DFT (PBEsol) run on BiCsF6Pb (P312, no. 149) finished: average volume per atom = 24.3 A^3/atom
OFR2 run on Hf2RhTi3 (R-3m, no. 166) finished: average volume per atom = 17.6 A^3/atom
WC run on C2SiTi (R3m, no. 160), +0.5% [0001] uniaxial strain finished: average volume per atom = 11.6 A^3/atom
PET-OMAD-S (machine-learned potential) run on CN3Ta3Ti (P4mm, no. 99) finished: average volume per atom = 10.3 A^3/atom